DFT results

Cu<sub>2</sub>CdGeSeSTe<sub>2</sub> in Cm by HSE → Cu<sub>2</sub>CdGeSe<sub>2</sub>Te<sub>2</sub>–Cu<sub>2</sub>CdGeS<sub>2</sub>Te<sub>2</sub> mixing energy (Fmm2 endmembers as reference) -1.464 meV atom⁻¹